Computed values

[PET-OMat-S (machine-learned potential)] BiFe₂AlO₆ (R3), -0.8% biaxial strain parallel to (0001): energy relative to the unstrained structure = 1.506 meV atom⁻¹, average in-plane stress (tensile positive) = -2.651 GPa
[PET-OMat-S (machine-learned potential)] Y₃C₂Br (P-3m1), +0.75% biaxial strain parallel to (0001): energy relative to the unstrained structure = 1.337 meV atom⁻¹, average in-plane stress (tensile positive) = 1.439 GPa
[CHGNet 0.3.0 (machine-learned potential)] CoNiGe2 (Pmc21), -1% biaxial strain in the (100) plane: energy relative to the unstrained structure = 0.696 meV atom⁻¹, average in-plane stress (tensile positive) = -0.786 GPa
[PET-OMAD-S (machine-learned potential)] ZrTi₃Si₄ (Pm), under uniaxial strain of -2.4% in the [100] direction: energy relative to the unstrained structure = 7.638 meV atom⁻¹, uniaxial stress (tension positive) = -6.756 GPa
[PBEsol] InGa3O6 (R3), -0.8% biaxial strain in the (0001) plane: energy relative to the unstrained structure = 1.940 meV atom⁻¹, average in-plane stress (tensile positive) = -3.432 GPa
[r2SCAN] TaSn3Se8, sheet, +2% biaxial strain in its plane: energy relative to the unstrained structure = 8.233 meV atom⁻¹, average in-plane stress σ2D (+ tensile, − compressive) = 1.519 N/m
[SevenNet-0 (machine-learned potential)] Ni₄SiGe₃ (Pm), under uniaxial strain of +0.5% in the [100] direction: energy relative to the unstrained structure = 0.052 meV atom⁻¹, uniaxial stress (tension positive) = 0.246 GPa
[PBEsol] InBN2 (Cm), +3% uniaxial strain along [010]: energy relative to the unstrained structure = 14.23 meV atom⁻¹, uniaxial stress (tension positive) = 13.39 GPa
[PBEsol] Ba2FeVO6 (Pmm2), -1.5% biaxial strain in the (100) plane (remark: doubtful): energy relative to the unstrained structure = 2.466 meV atom⁻¹
[r2SCAN] Ca₃Pb (Pm-3m), +2% biaxial strain parallel to (110): energy relative to the unstrained structure = 5.580 meV atom⁻¹, average in-plane stress (tensile positive) = 1.400 GPa
[bond-order (force field)] CdZnTe₂ (Cm), -1.5% biaxial strain parallel to (001): energy relative to the unstrained structure = 2.805 meV atom⁻¹, average in-plane stress (tensile positive) = -1.009 GPa
[PET-OMAD-S (machine-learned potential)] fluorite-type LuH2 (Fm-3m), +0.75% biaxial strain in the (110) plane: energy relative to the unstrained structure = 1.052 meV atom⁻¹, average in-plane stress (tensile positive) = 2.377 GPa
[rigid-ion Morse (force field)] Ti₂SiGeO₈ (Imm2), -2% biaxial strain parallel to (001): energy relative to the unstrained structure = 11.20 meV atom⁻¹, average in-plane stress (tensile positive) = -9.673 GPa
[PET-OMat-S (machine-learned potential)] Pt3Ag (Cmmm), -1.5% uniaxial strain along [001], other dimensions held: energy relative to the unstrained structure = 3.971 meV atom⁻¹, uniaxial stress (tension positive) = -5.504 GPa
[MEAM (force field)] VPt3 (Pm-3m), -0.5% biaxial strain in the (111) plane: energy relative to the unstrained structure = 0.947 meV atom⁻¹, average in-plane stress (tensile positive) = -2.137 GPa
[PBEsol] Ag₂InGaSe₄ (I-4), +1.2% biaxial strain parallel to (110): energy relative to the unstrained structure = 1.794 meV atom⁻¹, average in-plane stress (tensile positive) = 0.999 GPa
[PBEsol] TiSi5C6 (P3m1), -0.5% uniaxial strain along [11-20]: energy relative to the unstrained structure = 0.374 meV atom⁻¹, uniaxial stress (tension positive) = -2.020 GPa
[PET-OMat-S+D3(BJ) (machine-learned potential)] SO₆I₂ (C2/c), strained +2.25% in shear between [010] and [100]: energy relative to the unstrained structure = 1.024 meV atom⁻¹, shear component of the stress tensor = 0.877 GPa
[PET-OMat-S (machine-learned potential)] zinc-blende CdS (F-43m), +1.5% uniaxial strain along [111]: energy relative to the unstrained structure = 1.287 meV atom⁻¹, uniaxial stress (tension positive) = 1.044 GPa
[PET-OMAD-S (machine-learned potential)] LaSiGeTaO₈ (I-4m2), -0.75% biaxial strain parallel to (100): energy relative to the unstrained structure = 1.878 meV atom⁻¹, average in-plane stress (tensile positive) = -3.373 GPa
[r2SCAN] Mg2CdZnO4 (C2/m), +2% biaxial strain in the (100) plane: energy relative to the unstrained structure = 7.752 meV atom⁻¹, average in-plane stress (tensile positive) = 5.706 GPa
[PBE] Bi2Te2Se, sheet, +2% biaxial strain in its plane: energy relative to the unstrained structure = 5.206 meV atom⁻¹, average in-plane stress σ2D (+ tensile, − compressive) = 1.365 N/m
[PBE] HfNbO₄ (I4₁/amd), +1.5% biaxial strain parallel to (100), zero out-of-plane strain: energy relative to the unstrained structure = 8.787 meV atom⁻¹, average in-plane stress (tensile positive) = 8.869 GPa
[LDA] Si₄GeSn₃ (P2), strained +2.25% in shear between [001] and [010]: energy relative to the unstrained structure = 2.054 meV atom⁻¹, shear component of the stress tensor = 1.185 GPa
[PBEsol] lutetium pyrosilicate (Lu₂Si₂O₇) (C2/m), +2% biaxial strain parallel to (010), zero out-of-plane strain: energy relative to the unstrained structure = 10.63 meV atom⁻¹, average in-plane stress (tensile positive) = 6.972 GPa
[PBEsol] Sc₂InAlN₄ (P4/mmm), under uniaxial strain of -0.5% in the [001] direction: energy relative to the unstrained structure = 0.271 meV atom⁻¹, uniaxial stress (tension positive) = -1.417 GPa
[LDA] Y3ScO6 (R3), +1% biaxial strain in the (10-10) plane: energy relative to the unstrained structure = 1.921 meV atom⁻¹, average in-plane stress (tensile positive) = 2.334 GPa
[PET-OMat-S+D3(BJ) (machine-learned potential)] AlBNP (P-6m2), +2% biaxial strain parallel to (0001): energy relative to the unstrained structure = 20.37 meV atom⁻¹, average in-plane stress (tensile positive) = 10.84 GPa
[MACE-MPA-0 (machine-learned potential)] FeNiS4 (P2/m), +1% uniaxial strain along [100], other dimensions held: energy relative to the unstrained structure = 0.918 meV atom⁻¹, uniaxial stress (tension positive) = 2.090 GPa
[PBEsol] LuYO3 (P3m1), +1% uniaxial strain along [11-20]: energy relative to the unstrained structure = 0.282 meV atom⁻¹, uniaxial stress (tension positive) = 0.734 GPa
[PET-OMat-S+D3(BJ) (machine-learned potential)] Ba₄HfO₆ (R-3c), +1% biaxial strain parallel to (0001), zero out-of-plane strain: energy relative to the unstrained structure = 2.032 meV atom⁻¹, average in-plane stress (tensile positive) = 1.726 GPa
[BLYP] TiSSe, two-dimensional (2D) nanosheet, strained +1.2% along both in-plane axes: energy relative to the unstrained structure = 2.661 meV atom⁻¹, average in-plane stress σ2D (+ tensile, − compressive) = 0.943 N/m